First-principles data

Formula  Space group  System  Method  Remark  Result
4H-SiC  -  Ge(C) center, 4H polytype, C(h) site, q = +1, 1 unpaired electron, no phonon-carrier scattering, defect concentration 1×10²⁰ cm⁻³, directionally averaged  r2SCAN + T-matrix and Boltzmann transport  this method missed its lab check on dopants that give free carriers; the defect's scattering is probably a little low; leaves out scattering by the defect's spin or reorientation; rough, as its electronic state depends on the k-points  lattice thermal conductivity at 300 K (free paths limited by boundaries to 20 nm) 22.5 W/(m K); lattice thermal conductivity at 300 K (free paths limited by boundaries to 100 nm) 43.2 W/(m K); lattice thermal conductivity at 300 K (free paths limited by boundaries to 1000 nm) 70.1 W/(m K)
reaction of H₂SO₄ with Sn(OH)₃–OSn(OH)₃ (model compound for SnO₂) that cleaves the Sn–O linkage in aqueous solution  -  via initial addition of the incoming ligand to the metal, 1 M etchant as a preformed complex, 3 added explicit waters  ωB97M-V/SMD//B3LYP-D4  this method missed its lab check; the metal has fewer neighbors than in many solids, so may react far more easily than its film; the metal may hold too few waters; ωB97M-V's barriers on metals are below measured ones; forms with a further bridge, which can be much lower, were left out  Gibbs energy barrier at 25 °C (largest rise from the reactants or any minimum reached first) 53.9 kJ/mol; log10 of the Eyring rate per bond in s⁻¹ (25 °C, 1 mol/L of preassociated etchant) 3.4
a-Si₃N₄ surface bearing 4.3 NH₂ groups and 4.3 NH groups per nm²  -  reaction N-H* + Ru(EtCp)(dmpd) → N-Ru(dmpd)* + EtCpH (Ru(EtCp)(dmpd) = (2,4-dimethylpentadienyl)(ethylcyclopentadienyl)ruthenium) at a full inhibitor layer of acetic acid (bound by AcOH + NH2* → C2H3O2* + NH3; 4.3 per nm²), 1.16 nm² surface unit cell, gas-phase pressure of 10 Pa  transition-state theory on HSE06-D3(BJ)//r2SCAN+rVV10  not checked against measurements; a spectator ligand has slipped on or left its metal; its edge-sharing tetrahedra may be unusually reactive; one patch of a glass that a learned potential made; the slab has a lower form; with estimated vibrations  log10 of the rate constant of the reaction from the adsorbed state in s⁻¹ (250 °C) -22.9
(2×2) phase of fcc-site O on Ir(111) at 1/4 ML coverage  -  Si atom (in ClHSi; bonded to H and Cl, and to O and Ir of the surface) of reacted SiH2Cl2 (split into ClHSi (on Ir and O), OH (with O from the slab, with no bond to the surface) and Cl (on Ir)), adsorbate coverage of 0.98 per nm²  RPBE ΔSCF on r2SCAN+rVV10 geometries  not checked against measurements; other products may be lower  core-level Si 2p3/2 binding-energy shift (relative to Si bonded to 2 H and 2 Cl in gaseous SiH2Cl2, after adding the adsorbate-free surface's work function) -2.81 eV
single Ru adatom on Mo(110) with 0.25 ML Pt substituted into the top layer  -  -  GGA-PBEsol  the same calculation in r2SCAN+rVV10 missed its lab check on metal adatoms; the added element's arrangement is assumed  adsorption energy from the free atom (negative if bound) -7.102 eV
non-crystalline InGaZnO₄  -  In atom (bonded to 5 O; 2.66 Å from the defect) at interstitial H (charge +1; as a hydroxyl; nearest metals Ga at 2.3 Å, In at 2.7 Å, In at 2.8 Å, Ga at 2.8 Å and In at 3.0 Å)  LAK on r2SCAN geometries  such values missed their lab check, which had only other elements; a learned potential made the glass  quadrupole coupling C_Q of ¹¹⁵In -188 MHz
gas-phase reaction Ag(hfac)(py) → Ag(hfac) + pyridine  -  hfac: hexafluoroacetylacetonato, py: pyridine  a collision-limit estimate on CCSD(T)//PBE0-D3(BJ)  not checked against measurements  log10 of an upper bound on the high-pressure rate constant in s⁻¹ (200 °C) 4.7; log10 of an upper bound on the high-pressure rate constant in s⁻¹ (300 °C) 7.2; log10 of an upper bound on the high-pressure rate constant in s⁻¹ (400 °C) 8.9
bare Ru(0001) surface  -  methoxo(methyl)bis(methylcyclopentadienyl)hafnium adsorbed on a full inhibitor layer of ethanol (bound by EtOH → C2H5O* + ½ H2; 5.7 per nm²), less one molecule per cell,, 1.57 nm² supercell  optB88-vdW//r2SCAN+rVV10  not checked against measurements  molecular adsorption energy (negative if bound) -0.85 eV
a shorted capacitor of tetragonal (P4mm) BaTiO3 (001) between TiN(001) electrodes  -  16 cation planes thick, ending in TiO2 below and BaO above, rock-salt TiN strained to fit the film, abrupt single-domain model, polarized away from the top interface  TASK on r2SCAN+rVV10 geometries  the same calculation in HSE06 missed its lab check; the electrode is strained by up to 6.1%; carriers spilled into the film in r2SCAN+rVV10, so barriers and fields reflect a pinned band edge, not the interface; rough, as the potential in the film isn't linear  electron barrier (interface that the polarization points away from) -0.48 eV; electron barrier (interface that the polarization points toward) -0.05 eV; hole barrier (interface that the polarization points away from) 3.10 eV; hole barrier (interface that the polarization points toward) 2.67 eV
gas-phase DEA reaction e⁻ + TaCl → Ta⁻ + Cl  -  -  r2SCAN-D4//ωB97X-D3(BJ)  not checked against measurements; includes a large, rough spin-orbit shift; a ground state's spin is unsure; an atom's spin-orbit lowering may be too small  thermochemical threshold energy at 0 K 4.22 eV
bare RuAl(110)  -  surface Ru atom (bonded to 6 Al and 4 Ru, and to 2 Cl and Mo of the adsorbate; 0.4 Å above the adsorbate-free surface's top heavy atom) beside intact adsorbed MoOCl4, coverage 1.00 per nm²  PBEsol ΔSCF on r2SCAN+rVV10 geometries  its lab check passed, but had no case like this; at best metastable, as a reacted form is lower  core-level Ru 3d5/2 binding-energy shift (relative to the substrate's own line) 0.52 eV
pristine W(110)  -  surface W atom (bonded to H and 10 W, and to Si of the adsorbate; level with the adsorbate-free surface's top heavy atom) beside reacted SiH2Cl2 (split into SiH2 (on W) and 2 × Cl (on W)), adsorbate coverage of 0.88 per nm²  PBEsol ΔSCF on r2SCAN+rVV10 geometries  its lab check passed, but had no case like this; other products may be lower  core-level W 4f7/2 binding energy (from the Fermi level, calibrated to one measured line) 31.11 eV; core-level W 4f7/2 binding-energy shift (relative to the substrate's own line) -0.28 eV
Pbca HfO₂ doped with 6.25% Y on the cation sublattice, with 1.56% charge-compensating plus 1.56% uncompensated vacancies on the O sublattice  -  0 GPa, Hf₃₀Y₂O₆₂ quasirandom supercell, single configuration  LDA  not checked against measurements  shortest edge of the pseudocubic cell 4.978 Å; middle edge of the pseudocubic cell 5.011 Å; longest edge of the pseudocubic cell 5.190 Å
otherwise unpassivated GaN(101̄0) surface  -  reaction C2H5* + H* → C2H6(g) (recombinative desorption) at two bonded surface atoms (Ga-C2H5 and N-H), 1.32 nm² surface cell  HSE06-D3(BJ)//r2SCAN+rVV10  r2SCAN+rVV10 missed its lab check on barriers  activation barrier 2.45 eV; reverse barrier (from the adsorbed products) 1.05 eV
aqueous cleavage of the Si-Si bond of SiH-Si at a corner of a ten-atom cage cut from silicon and capped with H, as on a (111) face (a cluster model of silicon) by HF  -  3 added explicit waters, c(etchant) = 1 mol/L, along the associative path  r2SCAN-D4/SMD//B3LYP-D4  this method missed its lab check  Gibbs energy of the reactant complex relative to the separated reactants (25 °C) 28.0 kJ/mol; Gibbs energy of the first transition state relative to the separated reactants (Si-F forms and 2 H transfers, 25 °C) 83.1 kJ/mol; Gibbs energy of the second transition state relative to the separated reactants (Si-Si breaks and H transfer, 25 °C) 129.3 kJ/mol; Gibbs energy of the product complex relative to the separated reactants (25 °C) 1.0 kJ/mol
Al  Fm3̄m  freestanding 0.69 nm thick membrane with (111) surface orientation, made, slab of 3 atomic layers, ordered F adlayer (7.3 atoms/nm²) on the top surface  r²SCAN  partly reconstructed from the ideal cut  relaxed interlayer spacing (layers 1 and 2 from the top) 2.395 Å; relaxed interlayer spacing (layers 2 and 3 from the top) 2.427 Å
R-type (AbA BcB) heterobilayer of MoSSe atop MoSe₂ (Se-Mo-S with Se at the interface)  -  stacking order: bottom → top, anions: uppercase, in-plane lattices: strained to match  optB86b-vdW  not checked against measurements; sensitive to the choice of valence shells  interlayer spacing between the facing atomic planes 3.199 Å
cleavage of the B–O bond in the borosilicate glass model cluster B(OH)₂–OSi(OH)₃ by aqueous H₃PO₄ in the presence of H₃O⁺  -  3 additional explicit water molecules, 1 M preassociated etchant, associative pathway  ωB97M-V/SMD//B3LYP-D4  this method missed its lab check  Gibbs energy of the reactant complex relative to the separated reactants (25 °C) 14.0 kJ/mol; Gibbs energy of the first transition state relative to the separated reactants (B-O forms, 25 °C) 45.8 kJ/mol; Gibbs energy of the first intermediate relative to the separated reactants (adduct, 25 °C) 34.1 kJ/mol; Gibbs energy of the second intermediate relative to the separated reactants (adduct, 25 °C) 54.9 kJ/mol; Gibbs energy of the product complex relative to the separated reactants (25 °C) 36.9 kJ/mol
GaAs (F-43m) with Si on 1.56% of the As sites (3.4×10²⁰ cm⁻³)  -  periodic array of neutral dopants, at the undoped r2SCAN lattice, no spin-orbit coupling  LAK on r2SCAN geometries  not checked against measurements  Fermi level below the valence band edge (undoped host with as many holes in rigid bands) 0.141 eV; density of states at the Fermi level (undoped host with as many holes in rigid bands) 3.7e+21 per eV per cm³
V_O defect in amorphous In-Ga-Zn oxide, In/Ga/Zn = 1/3/2  -  168-atom cell, configuration 7  r2SCAN + transition-state theory  a learned potential made the glass; not checked against measurements  activation energy of the defect's diffusivity (charge +2, 100 to 400 °C) 1.23 eV; log10 of the diffusivity's Arrhenius prefactor in cm²/s (charge +2, 100 to 400 °C) -1.5
D019 Al₃Y  -  single-crystalline, (112̄0) top surface, I ∥ [0001], specularity parameter p = 0 at all surfaces  r2SCAN + a Boltzmann size-effect model  not checked against measurements; its bulk resistivity comes from a calculation that missed its lab check  square-wire resistivity at 295 K (5 nm wide) 19.0 μΩ cm; square-wire resistivity at 295 K (10 nm wide) 14.5 μΩ cm; square-wire resistivity at 295 K (20 nm wide) 12.0 μΩ cm
the Σ65 (11 3 0)[001] symmetric tilt grain boundary in bcc Ta  -  -  r²SCAN  not checked against measurements  work of separation 3.99 J/m²
B-Ta₂O₅  -  Crᵢ center  r2SCAN with HSE06 band edges  a lower state may be missing; less sure for a partly filled d or f shell; an unsure finite-size correction; the host's gap is unsure  transition level above valence band (+5/+4) 1.06 eV; transition level below conduction band (+5/+4) 3.68 eV; transition level above valence band (+4/+3) 1.50 eV; transition level below conduction band (+4/+3) 3.24 eV
electron-impact fragmentation of CHF₂Cl gas into the cation CHFCl⁺ and the atomic anion F⁻  -  -  PBE0-D3(BJ)//ωB97X-D3(BJ)  not checked against measurements  thermochemical threshold energy at 0 K 10.18 eV
amorphous MoO₃, OH coverage 4.1 nm⁻² (native MoOx model)  -  tricarbonyl(trimethylenemethane)ruthenium adsorbed on a full inhibitor layer of 3-hexyne (bound by hexyne + H* → C6H11*; 2.7 per nm²), less one molecule per cell,, 1.46 nm² supercell  transition-state theory on r2SCAN+rVV10  not checked against measurements; one patch of a glass that a learned potential made; with estimated vibrations  Arrhenius activation energy of molecular desorption (250 °C) 0.68 eV; log10 of the prefactor of molecular desorption in s⁻¹ (250 °C) 17.6; log10 of the rate constant of molecular desorption in s⁻¹ (150 °C) 9.4; log10 of the rate constant of molecular desorption in s⁻¹ (250 °C) 11.0; log10 of the rate constant of molecular desorption in s⁻¹ (350 °C) 12.0
a-Al₂O₃-coated SnO(001)  -  O atom (bonded to 3 Al at 1.74 to 1.99 Å; 4.6 Å into the amorphous Al2O3 from the interface) in a stack  HSE06 on HSE06+D3(BJ) geometries  one small model of the interface  intrinsic-atomic-orbital (IAO) charge of O (ground state) -0.90 e
cubic BAs  -  W(B) center, defect charge -1, off-center W resembling an interstitial next to a vacancy, scattering by free carriers excluded, 1e20 defects per cm³  r2SCAN + T-matrix and Boltzmann transport  this method missed its lab check on dopants that give free carriers; rough, as its electronic state depends on the k-points  lattice thermal conductivity at 200 K 86.7 W/(m K); lattice thermal conductivity at 400 K 55.8 W/(m K); lattice thermal conductivity at 600 K 45.2 W/(m K)
an intermediate of the gas-phase ligand exchange CuI + Al(CH3)3 → Cu(CH3) + Al(CH3)2I  -  singlet, with both the old and the new bonds  PBE0-D3(BJ)//ωB97X-D3(BJ)  not checked against measurements  enthalpy at 298 K relative to the separated reactants -136.9 kJ/mol
the gas-phase reaction PBr3 + NH3 → PBr2(NH2) + HBr  -  -  CCSD(T)//PBE0-D3(BJ)  not checked against measurements; the barrier from the reactants' complex may be much higher  activation enthalpy at 298 K (one step, from separated reactants) 27.8 kJ/mol
5-layer stack of WSe2 in AbA CaC BcB CbC BcB stacking  -  site order: bottom to top, uppercase = anion  r2SCAN+rVV10  -  spacing between the facing atomic planes of layers 1 and 2 (from the bottom) 3.280 Å; spacing between the facing atomic planes of layers 2 and 3 (from the bottom) 3.273 Å; spacing between the facing atomic planes of layers 3 and 4 (from the bottom) 3.260 Å; spacing between the facing atomic planes of layers 4 and 5 (from the bottom) 3.267 Å
amorphous Al₂O₃ with 7.2 OH groups/nm²  -  Si atom (in C2H6ClSi; bonded to 2 C and Cl, and to O of the surface) of reacted SiMe2Cl2 (split into C2H6ClSi (on O) and Cl (with no bond to the surface)), adsorbate coverage of 0.90 per nm²  HSE06 ΔSCF on r2SCAN+rVV10 geometries  not checked against measurements; one small patch, and a learned potential made the glass; the surface is metastable, as it has a lower form; other products may be lower  core-level Si 2p3/2 binding-energy shift (relative to Si bonded to 2 C and 2 Cl in gaseous SiMe2Cl2) -0.85 eV
star-C4 adsorbed on Ru/Si-terminated CsCl-type RuSi(110)  -  star-C4: three bare carbon atoms around a fourth  optB88-vdW//rev-vdW-DF2  the same calculation in rev-vdW-DF2 missed its lab check  formation energy (against CH4(g) and H2(g)) 8.45 eV